Simulation summary

YErPd2As2P2 [P4mm], 1 + 1 superlattice by HSE06 => net magnetization 0.29 μB per atom
orthorhombic La2VWN4 (lanthanum vanadium tungsten nitride) [Pmmm], m/n superlattice, m = 3, n = 3 by PET-OMat-S (machine-learned potential) => ΔEf -1.15 eV per atom
rhombohedral ZnCdC2N4 [R-3m], m/n superlattice, m = 1, n = 1 by BEEF-vdW => median optical transition energy E_med 6.592 eV
orthorhombic Ta5VPdAu intermetallic [Pmm2], m/n superlattice, m = 3, n = 3 by PET-OMat-S (machine-learned potential) => ΔEf -0.07 eV per atom